## clean (110) surface of tungsten, band of the C-O stretch of O bonded to C and W (mixed with the umbrella of CH3 bonded to C; the lower in wavenumber of 2 such; 2 modes per cell) at the reacting site after the step Ru(dmbd)(CO)3 → Ru(dmbd)(CO)2* + CO* (dmbd = 2,3-dimethylbutadiene), 1.1 nm² cell
rev-vdW-DF2 results
remark: the product may have lower forms
average bond length for the stretching mode: 1.271 Å

## OH-terminated α-cristobalite SiO₂(101) with 4.9 single Si-OH groups per nm², band of the Si-O stretch of OH bonded to Si (2 modes per cell) at the reacting site after the step Hf-O-H* + SiH(NMe2)3 → Hf-O-SiH(NMe2)2* + HNMe2 (earlier: HfCl4 binds at O-H and loses Cl as HCl, then H2O replaces the grafted group's Cl with OH, releasing HCl (three times)), 1.6 nm² cell
DFT-PBEsol results
remark: the product may have lower forms
average bond length for the stretching mode: 1.622 Å

## Ge(111), with one H on each top Ge atom, band of the Ge-H stretch of GeH bonded to three Ge (5 modes per cell) at the reacting site before the step Ge-H* + MoO2Cl2 → Ge-MoO2Cl* + HCl, 1.2 nm² cell
r2SCAN+rVV10 results
average bond length for the stretching mode: 1.545 Å
bond-parallel Cartesian force constant k∥ between the two bonded atoms: 14.8 eV/Å²

## clean Si(001)-2×1, band of the Sn-B stretch of BH2 bonded to Si and Sn (one mode per cell) at the reacting site after the step BH3(g) → BH2* + H* (at the two atoms of one dimer (bare Si and bare Sn)), 2.4 nm² cell
DFT-PBEsol results
remark: the product may have lower forms
average bond length for the stretching mode: 2.193 Å

## hydroxylated hexagonal La2O3(0001), with 10.0 OH per nm², band of the antisymmetric La-O stretch of OH bonded to three La (mixed with the bend of OH bonded to three La; 4 modes per cell), 1.2 nm² cell
DFT-PBEsol results
remark: one of several forms of this termination
average bond length for the stretching mode: 2.480 Å

## Ir(111) surface with a (2×2) overlayer of O in fcc hollows at 0.25 ML coverage, band of the antisymmetric Pt-C stretch of CH bonded to two C and Pt (mixed with the skeletal bend at CH bonded to two C and Pt; one mode per cell) at the reacting site after the step Pt(MeCp)Me3 → C9H15Pt* + H* (Pt(MeCp)Me3 dissociates at a C-H bond of the ring's methyl), 1.0 nm² cell
r2SCAN+rVV10 results
remark: the product may have lower forms
average bond length for the stretching mode: 2.346 Å
bond-parallel Cartesian force constant k∥ between the two bonded atoms: 2.7 eV/Å²
relative contribution of the named vibration to the band: 30 %

## Ru(0001), with a quarter layer of O in hcp hollows (2×2), band of the symmetric W-F stretch of F bonded to W (one mode per cell) at the reacting site after the step WF6 → WF5* + F*, 1.0 nm² cell
rev-vdW-DF2 results
remark: the product may have lower forms
average bond length for the stretching mode: 1.847 Å

## amorphous Si₃N₄ surface carrying 4.3 × 10¹⁴ NH₂/cm² and 4.3 × 10¹⁴ NH/cm², band of the antisymmetric N-H stretch of weakly hydrogen-bonded NH2 bonded to Si (one mode per cell) at the reacting site after the step N-H* + HfCl4 → N-HfCl3* + HCl, 1.2 nm² cell
r2SCAN+rVV10 results
remark: one small patch, and a learned potential made the glass; the product may have lower forms
average bond length for the stretching mode: 1.011 Å
bond-parallel Cartesian force constant k∥ between the two bonded atoms: 41.6 eV/Å²

## a-InGaZnO₄ terminated by OH at an areal density of 6.9 nm⁻², band of the symmetric In-O stretch of OH bonded to In and Zr (mixed with the Zr-O stretch of OH bonded to In and Zr; antisymmetric Zn-O stretch of O bonded to two Zn and Zr; one mode per cell) at the reacting site after the step O-ZrCl3* + H2O → O-ZrCl2(OH)* + HCl (earlier: ZrCl4 binds at O-H and loses Cl as HCl), 1.2 nm² cell
r2SCAN+rVV10 results
remark: one small patch, and a learned potential made the glass; other bonds also changed, which the equation doesn't show; the product may have lower forms
average bond length for the stretching mode: 2.201 Å
bond-parallel Cartesian force constant k∥ between the two bonded atoms: 4.5 eV/Å²

## clean (110) surface of molybdenum, band of the symmetric Mo-C stretch of CH2 bonded to C and three Mo (mixed with the skeletal bend at CH2 bonded to C and three Mo; skeletal bend at Mo bonded to C and 10 Mo; one mode per cell) at the reacting site before the step Et* → CH2=CH2* + H* (earlier: Et is adsorbed alone), 1.1 nm² cell
r2SCAN+rVV10 results
average bond length for the stretching mode: 2.282 Å
bond-parallel Cartesian force constant k∥ between the two bonded atoms: 4.9 eV/Å²
relative contribution of the named vibration to the band: 63 %

## monoclinic HfO₂(001) after amination, bearing bridging NH₂ at 3.8 nm⁻² and bridging OH at 3.8 nm⁻², band of the N-H stretch of weakly hydrogen-bonded NH bonded to two Hf and Si (one mode per cell) at the reacting site after the step N-H* + SiMe3(NMe2) → N-SiMe3* + HNMe2, 1.1 nm² cell
DFT-PBEsol results
remark: the product may have lower forms
average bond length for the stretching mode: 1.036 Å

## clean (111) surface of gold, band of the symmetric Si-C stretch of CH3 bonded to Si (one mode per cell) at the reacting site after the step SiMe3(NMe2) → SiMe3* + NMe2*, 1.2 nm² cell
DFT-PBEsol results
remark: the real surface's full reconstruction is left out; the product may have lower forms
average bond length for the stretching mode: 1.877 Å